Simulation summary

According to ωB97X, B₂NAs in P4̄m2 (at p = 7.5 GPa) has a computed bandgap of 5.5 eV.